When trigonal ordered Ti$_{0.5}$Zr$_{0.5}$Se$_{1.5}$Te$_{0.5}$ [P3m1, #156] is calculated with r²SCAN+rVV10, the min. optical phonon freq. at Γ (imag. as negative) is 26.50 cm^-1.

We ran PBEsol on Pd4S [P-421c] (-1% uniaxial strain along [110]) (remark: without LO-TO splitting) and found that its highest optical phonon frequency at Γ is 340 cm^-1.